Computed values

compound  space group  system  theory  remark  result
CsMn2P2  I4/mmm  neutral Mn vacancy, 25-atom cell  DFT-PBEsol  -  mean outward NN displacement Δr around the defect -0.133 Å; largest displacement of a host atom 0.186 Å
wurtzite InP  P63mc  (10-10) surface, 7.3 Å film  DFT-PBE  -  average nearest-neighbor distance 2.522 Å; slab thickness d between the centres of the outermost atoms 5.441 Å; shortest interatomic distance 2.482 Å
ordered W0.25Mo0.75Te2  Pmm2, #25  neutral Mo vacancy (site 2 of 3), 24-atom supercell, elemental reference states  PET-OMat-S (machine-learned potential)  doubtful: it includes the strain energy of another functional's geometry  defect formation energy 2.79 eV
rock-salt NaH(110) surface  -  8.5 Å slab  PBE0@PBE  -  valence band maximum below the vacuum level 5.15 eV